Calculations on an In atom (neighbours O at 2.05, 2.10, 2.11, 2.25, 2.33 and 2.64 Å; nearest metal Zn at 3.12 Å; 3.57 Å from the defect) at interstitial H (charge 0; as H on metal; nearest metals Zn at 1.7 Å, Zn at 2.7 Å, Zn at 2.8 Å, Ga at 2.9 Å and Zn at 3.0 Å) in InGaZnO4 with an amorphous structure with LAK on r2SCAN geometries (remark: a learned potential made the glass; this form is never the stable one in HSE06) yield a net s spin on the atom (in its PAW sphere) of -0.001 electrons, a net p spin on the atom (in its PAW sphere) of -0.001 electrons and a net d spin on the atom (in its PAW sphere) of 0.000 electrons.
With LAK on r2SCAN geometries, we obtain for an O atom (neighbours Ga at 1.83 Å (which has 4 O), Ga at 1.92 Å (3 O), Ga at 2.04 Å (5 O), Ga at 2.29 Å (6 O); 2.67 Å from the defect) at an O vacancy (charge +1; the missing O was bonded to 3 Ga; nearest metals Ga at 1.9 Å, Ga at 2.4 Å, Ga at 3.0 Å, Ga at 3.2 Å and Ga at 3.7 Å) in Ga2O3 with an amorphous structure (remark: a learned potential made the glass; this form is never the stable one in HSE06) a net s spin on the atom (in its PAW sphere) of 0.008 electrons and a net p spin on the atom (in its PAW sphere) of 0.068 electrons.